First-principles data

a-InGaZnO₄ (6.9 OH/nm²), band of the Al-C stretch of CH3 bonded to Al (mixed with the skeletal bend at Al bonded to C and three O; rock of CH3 bonded to Al; one mode per cell) at the reacting site before the step O-AlMe(OiPr)* + H2O → O-Al(OH)(OiPr)* + CH4 (earlier: AlMe2(OiPr) monomer binds at O-H and loses Me as CH4), simulation cell of 1.2 nm² / GGA-PBEsol (remark: not checked against measurements; one small patch, and a learned potential made the glass) / surface-normal component of the infrared intensity per cell: 19 km/mol
(0001) surface of β-Si₃N₄ bearing 6.0 NH₂ and 6.0 NH per square nanometer, band of the wag of NH2 bonded to Hf and Si (one mode per cell) at the reacting site after the step N-Hf(NH2)(NEtMe)2* + NH3 → N-Hf(NH2)2(NEtMe)* + HNEtMe (earlier: Hf(NEtMe)4 binds at N-H and loses NEtMe as HNEtMe, then NH3 replaces the grafted group's NEtMe with NH2, releasing HNEtMe), simulation cell of 1.5 nm² / GGA-PBEsol (remark: not checked against measurements; the product may have lower forms) / surface-normal component of the infrared intensity per cell: 48 km/mol
amorphous SiO2 with 4.1 OH per nm², band of the symmetric C-H stretch of CH2 bonded to C and N (one mode per cell) at the reacting site after the step O-H* + (O)2Hf(NEtMe)2* → (O)3Hf(NEtMe)* + HNEtMe (earlier: Hf(NEtMe)4 binds at O-H and loses NEtMe as HNEtMe, then the grafted group loses NEtMe as HNEtMe to another O-H), 1.5 nm² cell / GGA-PBEsol (remark: not checked against measurements; one small patch, and a learned potential made the glass; the product may have lower forms) / surface-normal component of the infrared intensity per cell: 18 km/mol
bare Ru(0001) surface, band of the rock of CH3 bonded to C (the 3rd highest in wavenumber of 4 such; 2 modes per cell) at the reacting site before the step ZnEt* → Zn* + Et* (earlier: ZnEt2 dissociates at its bond to Et), simulation cell of 1.0 nm² / rev-vdW-DF2 (remark: not checked against measurements) / surface-normal component of the infrared intensity per cell: 0.0 km/mol
bare Ir(111), band of the skeletal bend at CH bonded to two C and Ir (mixed with the rock of CH3 bonded to Pt; skeletal bend at Pt bonded to four C and three Ir; the higher in wavenumber of 2 such; one mode per cell) at the reacting site after the step Pt(MeCp)Me3 → Pt(MeCp)Me2* + Me*, 1.0 nm² cell / GGA-PBEsol (remark: not checked against measurements; other bonds also changed, which the equation doesn't show; the product may have lower forms) / surface-normal component of the infrared intensity per cell: 2.4 km/mol
bare Mo(110) surface, band of the rock of CH3 bonded to N (the 3rd highest in wavenumber of 4 such; one mode per cell) at the reacting site before the step NMe2* → MeN=CH2* + H* (earlier: NMe2 is adsorbed alone), simulation cell of 1.1 nm² / r²SCAN+rVV10 (remark: not checked against measurements) / surface-normal component of the infrared intensity per cell: 0.0 km/mol
m-ZrO₂(1̄11) surface without adsorbates, band of the symmetric Hf-O stretch of O bonded to Hf and two Zr (mixed with the skeletal bend at Zr bonded to seven O; one mode per cell) at the reacting site after the step HfCl3* → HfCl2* + Cl* (earlier: HfCl4 dissociates at its bond to Cl), simulation cell of 1.3 nm² / GGA-PBEsol (remark: not checked against measurements; the product may have lower forms) / surface-normal component of the infrared intensity per cell: 89 km/mol
otherwise H-covered Ge(110), band of the Ge-H stretch of GeH bonded to three Ge (one mode per cell) beside the reacting site before the step GeH4(g) → GeH3* + H* (at two bonded surface atoms (bare Ge and bare Ge)), 1.4 nm² cell / r²SCAN+rVV10 (remark: not checked against measurements) / surface-normal component of the infrared intensity per cell: 17 km/mol
clean Si(001)-2×1, band of the antisymmetric Si-C stretch of C bonded to four Si (mixed with the rock of SiH3 bonded to C; one mode per cell) at the reacting site after the step SiH4(g) → SiH3* + H* (at the two atoms of one dimer (bare Si and bare C)), 2.4 nm² cell / GGA-PBEsol (remark: not checked against measurements; another conformer than in r2SCAN+rVV10; the product may have lower forms) / surface-normal component of the infrared intensity per cell: 0.0 km/mol
hydroxylated m-HfO₂(1̄11) with 2.3 terminal and 2.3 bridging OH groups per nm², band of the wag of H bonded to Hf and Si (mixed with the bend of SiH bonded to Hf and two O; bend of OH bonded to two Hf; the higher in wavenumber of 2 such; one mode per cell) at the reacting site after the step O-H* + SiH3(NSi2H6) → O-SiH3* + disilazane, simulation cell of 1.3 nm² / rev-vdW-DF2 (remark: not checked against measurements; the product may have lower forms) / surface-normal component of the infrared intensity per cell: 0.4 km/mol
surface-hydroxylated α-Al₂O₃(0001) with bridge-bonded OH at an areal density of 15.3 nm⁻², band of the C-C stretch of CH3 bonded to C (one mode per cell) at the reacting site after the step O-SiMe3* + ZnEt2 → O-ZnEt* + SiMe3Et (earlier: SiMe3(NMe2) binds at O-H and loses NMe2 as HNMe2), simulation cell of 1.4 nm² / GGA-PBEsol (remark: not checked against measurements; another conformer than in r2SCAN+rVV10; the product may have lower forms; rough, from few k-points) / infrared intensity per cell, sum of the two in-plane polarizations: 4.6 km/mol
bare Rh(111), band of the symmetric Mo-O stretch of O bonded to Mo and Rh (one mode per cell) at the reacting site before the step MoO2Cl* → MoO2* + Cl* (earlier: MoO2Cl2 dissociates at its bond to Cl), 1.0 nm² cell / r²SCAN+rVV10 (remark: not checked against measurements) / surface-normal component of the infrared intensity per cell: 1.5 km/mol
OH/H-terminated AlN(101̄0) (one OH on each surface Al, one H on each surface N), band of the bend of NH bonded to three Al (the higher in wavenumber of 2 such; one mode per cell) at the reacting site after the step O-H* + HfCl4 → O-HfCl3* + HCl, simulation cell of 0.9 nm² / HSE06-D3(BJ) (remark: not checked against measurements; this method's intensities are noisy here, and weak ones by twofold or more; the product may have lower forms) / surface-normal component of the infrared intensity per cell: 0.0 km/mol
(0001)-oriented hexagonal La₂O₃ with a hydroxylated surface (OH coverage: 10.0 nm⁻²), band of the O-H stretch of weakly hydrogen-bonded OH bonded to Hf and two La (one mode per cell) at the reacting site before the step O-HfCl3* + H2O → O-HfCl2(OH)* + HCl (earlier: HfCl4 binds at O-H and loses Cl as HCl), simulation cell of 1.2 nm² / r²SCAN+rVV10 (remark: not checked against measurements; one of several forms of this termination) / surface-normal component of the infrared intensity per cell: 6.4 km/mol
GaAs(110), with one OH on each top Ga and one H on each top As, band of the Ga-O stretch of OH bonded to Ga (4 modes per cell) at the reacting site after the step O-H* + MoO2Cl2 → O-MoO2Cl* + HCl, 1.4 nm² cell / GGA-PBEsol (remark: not checked against measurements; the product may have lower forms) / surface-normal component of the infrared intensity per cell: 36 km/mol
Si₀.₂₅Ge₀.₇₅(001)-(2×1) with all other surface sites capped by H, band of the antisymmetric stretch of H bonded to B and Si (mixed with the symmetric stretch of H bonded to B and Si; one mode per cell) at the reacting site after the step B2H6(g) → BH3* + BH3(g) (at the two atoms of one dimer (bare Si and bare Si)), simulation cell of 2.5 nm² / rev-vdW-DF2 (remark: not checked against measurements; the product may have lower forms) / surface-normal component of the infrared intensity per cell: 3.6 km/mol